Simulation summary

r2SCAN molecular dynamics run on bare W(100), one impact of a neutral 15 eV He atom, incident along the normal, on a line that passes 0.19 Å from W 1.5 Å below the top and 0.21 Å from W 4.7 Å below the top, slab at 0 K, depths below the host's highest atom, negative above it (remark: one trajectory, not a mean) finished: Ek(projectile) at t = 14.7 fs = 0.98 eV, Ek(projectile) at t = 18.3 fs = 10.31 eV, Ek(projectile) at t = 23.8 fs = 13.02 eV, Ek(projectile) at t = 26.4 fs = 13.56 eV, Ek(projectile) at t = 28.9 fs = 13.77 eV, Ek(projectile) at t = 33.9 fs = 13.91 eV
r2SCAN molecular dynamics run on graphite(0001) surface, one impact of a neutral 14 eV Ar atom, incident axis tilted 45° from the surface normal, two top-layer C atoms 1.26 and 0.43 Å off axis, slab T = 0 K, depth from the top host atom (+ below, − above) (remark: one trajectory, not a mean) finished: Ek(projectile) at t = 46.8 fs = 5.82 eV, Ek(projectile) at t = 59.1 fs = 5.84 eV, Ek(projectile) at t = 71.3 fs = 5.97 eV, Ek(projectile) at t = 83.3 fs = 6.05 eV, Ek(projectile) at t = 95.3 fs = 6.09 eV, Ek(projectile) at t = 107.3 fs = 6.09 eV
r2SCAN molecular dynamics run on clean Pt(111), one impact of a neutral 14.3 eV Xe atom, incident axis tilted 45° from the surface normal, two top-layer Pt atoms 1.40 and 1.12 Å off axis, slab T = 0 K, depth from the top host atom (+ below, − above) (remark: one trajectory, not a mean) finished: Ek(projectile) at t = 89.9 fs = 8.49 eV, Ek(projectile) at t = 93.6 fs = 7.64 eV, Ek(projectile) at t = 130.5 fs = 6.35 eV, Ek(projectile) at t = 171.8 fs = 7.08 eV, Ek(projectile) at t = 232.2 fs = 7.06 eV, Ek(projectile) at t = 272.6 fs = 7.01 eV
r2SCAN molecular dynamics run on amorphous SiO2 surface with a free OH density of 1.4 nm⁻², one impact of a neutral 25 eV Ar atom, incident along the normal, aimed at a point 0.1 Å from the highest Si atom, on a line that passes 1.28 Å from O at the top and 1.96 Å from H 0.1 Å above the top, slab at 0 K, depths below the host's highest atom, negative above it (remark: one trajectory, not a mean; a learned potential made the glass) finished: Ek(projectile) at t = 1.2 fs = 25.01 eV, Ek(projectile) at t = 7.1 fs = 24.85 eV, Ek(projectile) at t = 13.1 fs = 23.54 eV, Ek(projectile) at t = 19.4 fs = 18.12 eV, Ek(projectile) at t = 28.3 fs = 5.20 eV, Ek(projectile) at t = 49.3 fs = 2.55 eV
r2SCAN molecular dynamics run on dimerized Si(100) (2×1) with a single Br chemisorbed on every dimer atom, one impact of a neutral 25 eV Ar atom, incident along the normal, aimed at a point 0.1 Å from the highest Si atom, on a line that passes 0.77 Å from Br 2.1 Å above the top and 0.10 Å from Si at the top, slab at 0 K, depths below the host's highest atom, negative above it (remark: one trajectory, not a mean) finished: Ek(projectile) at t = 1.2 fs = 25.02 eV, Ek(projectile) at t = 7.1 fs = 24.97 eV, Ek(projectile) at t = 13 fs = 24.28 eV, Ek(projectile) at t = 19.2 fs = 19.84 eV, Ek(projectile) at t = 26.9 fs = 6.71 eV, Ek(projectile) at t = 28.7 fs = 5.54 eV
r2SCAN molecular dynamics run on HfO2(-111) (monoclinic, clean surface), one impact of a neutral 5 eV O atom, incident along the normal, aimed at a point 0.1 Å from the highest Hf atom, on a line that passes 1.69 Å from O at the top and 0.10 Å from Hf 0.9 Å below the top, slab at 0 K, at the moment of the greatest force on the projectile (remark: the total energy wasn't well conserved; one trajectory, not a mean) finished: projectile kinetic energy Ek = 0.45 eV
r2SCAN molecular dynamics run on clean Mo(110), one impact of a neutral 25 eV H atom, normal incidence, aimed 0.1 Å from the topmost Mo atom, impact parameters 0.10 Å to top-layer Mo and 1.47 Å to Mo lying 2.1 Å below the top, slab temperature 0 K, depth measured from the topmost host atom (negative above it) (remark: one trajectory, not a mean; leaves out the loss to the electrons, which may be larger) finished: Ek(projectile) at t = 5.2 fs = 26.31 eV, Ek(projectile) at t = 6.1 fs = 25.30 eV
r2SCAN molecular dynamics run on monolayer of MoS2, one impact of a neutral 25 eV Ar atom, incident along the normal, on a line that passes 0.98 Å from S at the top and 1.12 Å from Mo 1.6 Å below the top, slab at 0 K, depths below the host's highest atom, negative above it (remark: one trajectory, not a mean) finished: Ek(projectile) at t = 1.2 fs = 25.02 eV, Ek(projectile) at t = 7.1 fs = 24.91 eV, Ek(projectile) at t = 13.1 fs = 23.99 eV, Ek(projectile) at t = 19.3 fs = 19.80 eV, Ek(projectile) at t = 26.6 fs = 10.88 eV, Ek(projectile) at t = 39.6 fs = 3.02 eV
r2SCAN molecular dynamics run on bare Cu(111), one impact of a neutral 50 eV Ar atom, incident along the normal, aimed at a point 0.1 Å from the middle of the widest gap between the top atoms, on a line that passes 1.36 Å from Cu at the top and 1.47 Å from Cu at the top, slab at 0 K, depths below the host's highest atom, negative above it (remark: one trajectory, not a mean) finished: Ek(projectile) at t = 22.7 fs = 26.50 eV, Ek(projectile) at t = 29.2 fs = 16.89 eV, Ek(projectile) at t = 90.4 fs = 0.15 eV, Ek(projectile) at t = 213.7 fs = 0.78 eV, Ek(projectile) at t = 301.7 fs = 2.88 eV, Ek(projectile) at t = 353 fs = 3.01 eV